Calculated properties

Calculations on CoAlPb (Pnma) with r2SCAN meta-GGA yield an electronic DOS in a window of about ±0.4 eV centered on the Fermi energy of 0.601 states/eV per atom.

With r2SCAN meta-GGA, we obtain for TaWMo2Co12 (P-6m2) (-1% biaxial strain in the (0001) plane) an electronic DOS in a window of about ±0.4 eV centered on the Fermi energy of 0.642 states/eV per atom, a spin polarisation of the electronic states near the Fermi level of -7.65 %, a largest local magnetic moment (spin contribution) of 0.742 μB, a strain-induced change in total energy of 4.533 meV per atom and a mean in-plane stress σ_∥ (positive = tensile) of -6.127 GPa.

With DFT (PBEsol), we obtain for Cu2HgGeS4 (Ama2) an electronic DOS in a window of about ±0.4 eV centered on the Fermi energy of 0.336 states/eV per atom.

With MS-B86bl, we obtain for Pt4Ag2InGa (P4/mmm) ((001) biaxial strain, ε = -1%) an electronic DOS in a window of about ±0.4 eV centered on the Fermi energy of 0.285 states/eV per atom.